Calculated properties

Q: What does DFT-HSE06 give for Mo₃Co₂Ni [P6̄m2, No. 187] (at the lattice parameters of Mo₃Ru₂Ni)?
A: The calculated energy gap is 0.00 eV.

Q: What does r2SCAN+SOC give for Cs₂KPdCl₅F [Cm, No. 8] (at the lattice parameters of Rb₂KPdCl₅F) (remark: doubtful: the average over energy may be far from the value at the Fermi level itself, and can even change the other way)?
A: The N(E) within ~0.2 eV of EF is 0.517 states/eV per atom.

Task: estimate the r2SCAN+SOC result for TaNbC [P31m, No. 157].
Answer: N(E) within ~0.2 eV of EF 0.347 states/eV per atom

Task: estimate the HSE06+D3 result for beta-indium(II) selenide (under uniaxial strain of +2% in the [11̄00] direction).
Answer: mean lateral strain ε_lat -0.586 %

Q: What does PET-MAD-S 1.6 (machine-learned potential) give for ordered BeZnTe₀.₅Se₁.₅ [Pm, No. 6] ((100) plane strained biaxially by +2%)?
A: The average volume per atom is 21.9 Å^3/atom.

Task: estimate the AM05 result for Zr2CoRh [P4/mmm].
Answer: average volume per atom 16.3 Å^3/atom

Q: What does CAM-B3LYP give for Na₄H₂O₂BrCl [Pm, No. 6] (under uniaxial strain of -3% in the [010] direction)?
A: The calculated energy gap is 7.52 eV.

Q: What does PET-OMat-S (machine-learned potential) give for Ga₂Al₅As₂Sb₅ [R3m, No. 160] (uniaxial strain ∥ [0001]: +2.4%, transverse dimensions constant)?
A: The elastic strain energy is 5.166 meV per atom and the uniaxial stress σ (positive in tension) is 2.405 GPa.